According to r²SCAN with semicore states, an O atom (bonded to 4 Zn at 1.88 to 2.08 Å) (the lower in coupling of 2 such) in amorphous Ga-Zn-O with Ga:Zn = 1:5 (pristine structure from quench run 4) (remark: such values missed their lab check; a learned potential made the glass) has a ¹⁷O quadrupole coupling C_Q (eQV_zz/h) of 2.72 MHz. According to r2SCAN, an O atom (bonded to 3 Ga; 2.61 Å from the defect) at interstitial H (charge -1; as H on metal; nearest metals Ga at 1.6 Å, In at 2.0 Å, In at 3.3 Å, Ga at 3.4 Å and Ga at 3.5 Å) in amorphous In-Ga oxide (In:Ga = 1:5) (remark: such values missed their lab check; a learned potential made the glass; usually not the lowest form at this charge) has a ¹⁷O quadrupole coupling C_Q (eQV_zz/h) of 5.22 MHz and an EFG tensor asymmetry of 0.48. According to r²SCAN with semicore states, an O atom (bonded to 4 In at 2.12 to 2.34 Å) in amorphous In-Zn-O with In:Zn = 1:2 (pristine structure from quench run 4) (remark: such values missed their lab check; a learned potential made the glass) has a ¹⁷O quadrupole coupling C_Q (eQV_zz/h) of 2.54 MHz. According to HSE06 on r²SCAN geometries, an O atom (bonded to 3 In; 3.16 Å from the defect) at an O vacancy (charge +2; the missing O was bonded to 3 In; nearest metals In at 2.3 Å, In at 2.5 Å, In at 3.0 Å, In at 3.6 Å and In at 3.7 Å) in amorphous In-Zn oxide (In:Zn = 5:1) (remark: such values missed their lab check; a learned potential made the glass; includes a lasting rearrangement of the glass) has a ¹⁷O quadrupole coupling C_Q (eQV_zz/h) of 5.48 MHz. According to r²SCAN with semicore states, an O atom (bonded to 1 In and 3 Zn at 1.91 to 2.10 Å) in amorphous mixed oxide of indium, gallium and zinc in the atomic proportions 1:1:4 (pristine structure from quench run 6) (remark: such values missed their lab check; a learned potential made the glass) has a ¹⁷O quadrupole coupling C_Q (eQV_zz/h) of 3.53 MHz. According to HSE06 on r²SCAN geometries, an O atom (bonded to 3 In and 1 Ga; 2.57 Å from the defect) at interstitial H (charge -1; as H on metal; nearest metals In at 1.9 Å, In at 2.0 Å, In at 2.7 Å, In at 2.9 Å and In at 3.5 Å) in amorphous mixed oxide of indium, gallium and zinc in the atomic proportions 4:1:1 (remark: such values missed their lab check; a learned potential made the glass; usually not the lowest form at this charge) has a ¹⁷O quadrupole coupling C_Q (eQV_zz/h) of -2.82 MHz. According to HSE06 on r²SCAN geometries, an O atom (bonded to 1 Ga and 2 Zn; 3.22 Å from the defect) at an O vacancy with one H 2.4 Å away (charge -1; as H on metal; the missing O was bonded to 1 Ga and 3 Zn; the metals nearest to the vacant site are Zn at 1.6 Å, Ga at 1.8 Å, Zn at 2.0 Å, Zn at 2.5 Å and Zn at 3.5 Å) in amorphous Ga-Zn-O with Ga:Zn = 1:2 (remark: such values missed their lab check; a learned potential made the glass; metals trap two of the electrons, and in HSE06 such forms are almost never as stable as charge +1) has a ¹⁷O quadrupole coupling C_Q (eQV_zz/h) of 6.02 MHz. At the r²SCAN with semicore states level, an O atom (bonded to 2 In and 1 Ga at 1.84 to 2.16 Å) in amorphous mixed oxide of indium, gallium and zinc in the atomic proportions 1:3:6 (pristine structure from quench run 5) (remark: such values missed their lab check; a learned potential made the glass) shows a ¹⁷O quadrupole coupling C_Q (eQV_zz/h) of 2.91 MHz. At the r2SCAN level, an O atom (bonded to 2 In and 1 Zn; 3.81 Å from the defect) at interstitial H (charge -1; as a hydroxyl; nearest metals Zn at 2.3 Å, Zn at 2.4 Å, Zn at 2.4 Å, In at 2.7 Å and Zn at 2.8 Å) in amorphous In-Zn-O with In:Zn = 1:3 (remark: such values missed their lab check; a learned potential made the glass; it may ionize in a larger cell; metals trap two of the electrons, and in HSE06 such forms are almost never as stable as charge +1; includes a lasting rearrangement of the glass) shows a ¹⁷O quadrupole coupling C_Q (eQV_zz/h) of -3.93 MHz and an EFG tensor asymmetry of 0.89. According to HSE06 on r²SCAN geometries, an O atom (bonded to 2 In and 2 Zn; to 2 In and 1 Zn without the defect; 2.73 Å from the defect) at interstitial H (charge -1; as a hydroxyl; nearest metals Zn at 2.6 Å, Zn at 2.6 Å, In at 2.6 Å, In at 2.8 Å and In at 2.8 Å) in amorphous In-Ga-Zn oxide (In:Ga:Zn = 2:1:3) (remark: such values missed their lab check; a learned potential made the glass; it may ionize in a larger cell; metals trap two of the electrons, and in HSE06 such forms are almost never as stable as charge +1; includes a lasting rearrangement of the glass) has a ¹⁷O quadrupole coupling C_Q (eQV_zz/h) of -2.93 MHz. According to LAK on r²SCAN geometries, an O atom (bonded to 2 Ga and 1 Zn; 2.95 Å from the defect) at an O vacancy holding two H (charge 0; as two H on metals; the missing O was bonded to 1 Ga and 2 Zn; nearest metals Ga at 1.8 Å, Zn at 2.0 Å, Zn at 2.1 Å, Zn at 2.8 Å and Zn at 3.7 Å) in amorphous Ga-Zn-O with Ga:Zn = 1:1 (remark: such values missed their lab check; a learned potential made the glass; the sign means little, as η is near 1) has a ¹⁷O quadrupole coupling C_Q (eQV_zz/h) of 4.81 MHz. At the r²SCAN with semicore states level, an O atom (bonded to 4 In at 2.10 to 2.64 Å) in amorphous mixed oxide of indium, gallium and zinc in the atomic proportions 3:2:1 (pristine structure from quench run 8) (remark: such values missed their lab check; a learned potential made the glass) shows a ¹⁷O quadrupole coupling C_Q (eQV_zz/h) of 3.08 MHz. At the HSE06 on r²SCAN geometries level, an O atom (bonded to 1 Ga and 2 Zn; 2.87 Å from the defect) at an O vacancy holding one H (charge +1; as H on metal; the missing O was bonded to 1 In, 1 Ga and 1 Zn; nearest metals Zn at 2.0 Å, Ga at 2.0 Å, In at 2.9 Å, Ga at 3.1 Å and Ga at 3.2 Å) in amorphous mixed oxide of indium, gallium and zinc in the atomic proportions 1:2:1 (remark: such values missed their lab check; a learned potential made the glass) shows a ¹⁷O quadrupole coupling C_Q (eQV_zz/h) of 5.57 MHz. According to LAK on r²SCAN geometries, an O atom (bonded to 2 In and 2 Zn; to 3 In and 1 Zn without the defect; 2.26 Å from the defect) at an O vacancy with one H 4.6 Å away (charge +1; as H on metal; the missing O was bonded to 1 In and 3 Zn; the metals nearest to the vacant site are Zn at 1.9 Å, Zn at 2.3 Å, In at 2.6 Å, Zn at 2.9 Å and Ga at 3.2 Å) in a-InGaZnO4 model prepared by cooling at 270 K/ps (remark: such values missed their lab check; a learned potential made the glass; includes a lasting rearrangement of the glass) has a ¹⁷O quadrupole coupling C_Q (eQV_zz/h) of 2.56 MHz. According to r²SCAN with semicore states, an O atom (bonded to 3 Ga at 1.84 to 1.86 Å) in amorphous Ga-Zn-O with Ga:Zn = 2:1 (pristine structure from quench run 3) (remark: such values missed their lab check; a learned potential made the glass) has a ¹⁷O quadrupole coupling C_Q (eQV_zz/h) of 5.65 MHz. According to LAK on r²SCAN geometries, an O atom (bonded to 2 In and 1 Ga at 1.87 to 2.13 Å) in amorphous mixed oxide of indium, gallium and zinc in the atomic proportions 3:1:1 (pristine structure from quench run 7) (remark: such values missed their lab check; a learned potential made the glass) has a ¹⁷O quadrupole coupling C_Q (eQV_zz/h) of 3.64 MHz.